With HSE06@PBE, we obtain for a sheet of Br6 Si1 Zn1 a calculated band gap of 3.6 eV.

Calculations on ordered Hf0.8Zr0.2N (Immm) with MS2 yield a calculated band gap of 0.0 eV.

With DFT-LDA, we obtain for Na2 Nb1 O6 Ta1 (R3) an atomic volume of 12 Å³ per atom.

With PBE+U, we obtain for Eu1 In1 Pt1 (Pnma) an atomic volume of 25 Å³ per atom.